First-principles data

LaAu2ZnGa in I-4m2, on the lattice of SrAu2ZnGa
functional: optB86b-vdW
density of states within about 0.2 eV of the Fermi level: 0.662 states/eV per atom

tetragonal LaTi2Zn in P4mm
functional: LDA
density of states within about 0.2 eV of the Fermi level: 1.174 states/eV per atom
mean Fermi velocity: 2.850 10⁵ m/s

cubic MnNi2Al in Fm-3m
functional: LDA
density of states within about 0.2 eV of the Fermi level: 0.710 states/eV per atom
mean Fermi velocity: 3.860 10⁵ m/s
spin polarisation near the Fermi level: -32.61 %
largest spin moment on one atom: 3.056 μB

Au3B2 in R-3c, on the lattice of Pt3B2
functional: HISS+SOC
density of states within about 0.2 eV of the Fermi level: 0.251 states/eV per atom